{"formula": "BaIrNiAs2", "sg": "I-4m2, #119", "case": "(100) slab, 6.0 Å thick film", "xc": "rev-vdW-DF2", "remark": "doubtful: it includes the strain energy of another functional's geometry", "specific surface energy [J/m²]": 0.93}
{"formula": "V8Ru", "sg": "I4/mmm", "case": "(110) surface, 6.3 Å film", "xc": "DFT-PBEsol", "specific surface energy [J/m²]": 3.07}
{"formula": "Ti2Co2NiSi4", "sg": "P-3m1, #164", "case": "(11-20) slab, 5.7 Å thick film", "xc": "DFT-r2SCAN", "specific surface energy [J/m²]": 1.92}
{"formula": "Sn3P4", "sg": "R-3m, #166", "case": "(11-20) slab, 10.2 Å thick film", "xc": "DFT-r2SCAN", "specific surface energy [J/m²]": 0.52}